Simulation summary

r2SCAN meta-GGA gives Zn(HSeO3)2 (P21/c, no. 14) a m_e* at 3° from a of 1.7 m0, a m_e*[010] of 2.7 m0 and an electron effective mass in a direction tilted 3 degrees from the perpendicular to the ab plane of 3.2 m0. r²SCAN+rVV10 predicts that C13H13BrN2O3 (P-1) has a conduction-band density-of-states effective mass of 7.3 m0, an effective density of states in the conduction band at room temperature of 4.9e+20 per cm³, an energy difference between the first and second conduction bands of 0.01 eV, a density of states effective mass of holes of 18 m0, an effective valence band density of states (300 K) of 1.9e+21 per cm³ and an E(VB) − E(VB−1) of 0.04 eV. r2SCAN meta-GGA gives Sr3O2(SO4) (Cmc21, no. 36) an EFG tensor eigenvalue V_zz for S of 0.77 ×10²¹ V/m², a η_Q(S) of 0.04, a magnitude of C_Q(S) of 1.29 MHz and a frequency of the uppermost S NQR line of 0.644 MHz. r2SCAN meta-GGA gives ScZr2Rh (P4mm, no. 99) a number of electrons in occupied 3d states per Sc atom of 1.7, a centre of gravity of the occupied Sc 3d states with respect to the Fermi energy of -1.89 eV, a number of electrons in occupied 4d states per Zr atom of 3.1, a centre of gravity of the occupied Zr 4d states with respect to the Fermi energy of -1.59 eV, a number of electrons in occupied 4d states per Rh atom of 8.4 and a centre of gravity of the occupied Rh 4d states with respect to the Fermi energy of -3.02 eV. r²SCAN+rVV10 predicts that La4TcCl5 (C2/m, no. 12) has a ⟨V_Bader⟩(La) of 24.9 Å³, a ⟨V_Bader⟩(Tc) of 33.5 Å³ and a ⟨V_Bader⟩(Cl) of 32.6 Å³. r2SCAN meta-GGA predicts that Sc4RhPt5 (C2/m, no. 12) has a ρλ along the worst axis of 22.6 ×10⁻¹⁶ Ω m². r²SCAN+rVV10 gives K3Na2SnAs3 (Cmce, no. 64) a Pugh's ratio B/G of 1.72, a longitudinal acoustic velocity of 3.60 km s⁻¹, a shear wave velocity of 2.06 km s⁻¹, an average speed of sound of 2.29 km s⁻¹, a T_D of 221 K and a glass limit of κ_lat of 0.45 W m-1 K-1. r2SCAN meta-GGA gives FeRhAl2 (P4/mmm, no. 123) a nearest-neighbour Rh–Al distance of 2.56 Å and a nearest-neighbour Fe–Al distance of 2.57 Å. r²SCAN with spin–orbit coupling gives AgTiO(AsO4) (C2/c, no. 15) a r2SCAN-calculated gap including spin-orbit effects of 1.75 eV. r²SCAN with spin–orbit coupling gives Tl3Y3SnS8 (R-3m) a spin splitting ΔE_VB of 0.00 meV, an α (VB spin splitting) of 0.00 eV Å, a SOC-induced conduction-band spin splitting of 0.00 meV and a conduction-band spin-splitting constant α of 0.00 eV Å. r²SCAN+U gives Hg2MnF8 (C2/m) a m_h* (3° from c) of 1.0 m0 and a valence-band hole effective mass at an angle of 3° to the reciprocal axis a* of 7.2 m0. r2SCAN meta-GGA predicts that Zr12Co6In (Im-3, no. 204) has an EFG tensor eigenvalue V_zz for Zr of -5.67 ×10²¹ V/m², a η_Q(Zr) of 0.11, a magnitude of C_Q(Zr) of 24.2 MHz, a frequency of the uppermost Zr NQR line of 7.23 MHz, an EFG tensor eigenvalue V_zz for Co of -6.63 ×10²¹ V/m² and a η_Q(Co) of 0.91. r2SCAN meta-GGA gives TaRhSi (Pnma, no. 62) a B_0 of 256 GPa. r²SCAN+rVV10 gives RbSrLaBr6 (P-31c) a formation enthalpy of -2.22 eV/atom. r2SCAN meta-GGA gives NiRh5Pt6 (Immm) a density of electronic states at ε_F of 1.33 per eV per atom. r2SCAN meta-GGA gives CuSeO4 (C2/c) a magnetization of 0.14 T.